With rev-vdW-DF2, we obtain for Ru(C2H5)(a) → Ru(CH3CH)(a) + H(a) on the Ru(10-15) facet (remark: this method puts whole depositions too far uphill) a reaction energy with each species adsorbed separately of -0.27 eV.

With rev-vdW-DF2, we obtain for scission of IrCl* into Ir* and Cl* on an IrAl(110) surface exposing both Al and Ir (remark: this method puts whole depositions too far uphill) a reaction energy with each species adsorbed separately of 0.55 eV.

Calculations on dissociation of adsorbed CH3C(CH3)NH into CH3C(CH3)N* and H* on Si-terminated TaSi2(10-12) with rev-vdW-DF2 (remark: not checked against measurements) yield a reaction energy with each species adsorbed separately of -0.29 eV.

With optB88-vdW//rev-vdW-DF2, we obtain for the surface reaction Al(CH3O)(CH3)2_ads → Al(CH3)2_ads + CH3O_ads on Al3Ta(110), Al termination (remark: this method puts whole depositions too far uphill) a reaction energy with each species adsorbed separately of 0.58 eV.

With RPBE//rev-vdW-DF2, we obtain for the decomposition of HCN* into CH* and N* over Ni/Si-terminated NiSi(010) (lattice constants ordered b < a < c) (remark: not checked against measurements) a reaction energy with each species adsorbed separately of -0.56 eV.

Calculations on the reaction Si-CH3 + H2 → Si-H + CH4 of one molecule with one Si-CH3 bond in a-SiCN:H (39 at.% H, Si36N22C28H54) (avg. over 3 typical bond sites) with rev-vdW-DF2 on r2SCAN+rVV10 geometries (remark: the same calculation in r2SCAN+rVV10 missed its lab check on reaction energies; the glass is a bond-switching model) yield an energy change on reaction (starting from the free gas and the empty glass, by-product lost to the gas phase, negative if energetically favoured) of -0.19 eV.

With rev-vdW-DF2, we obtain for *SiCl2CH3 → *SiClCH3 + *Cl on t-MoSi2(112) (tetragonal phase, Si-terminated) (remark: not checked against measurements) a reaction energy with each species adsorbed separately of -0.29 eV.

Calculations on the surface reaction SiClF* → SiCl* + F* on the Si-terminated MnP-type RhSi(011) surface (axes b < a < c) with RPBE//rev-vdW-DF2 (remark: not checked against measurements) yield a reaction energy with each species adsorbed separately of -0.19 eV.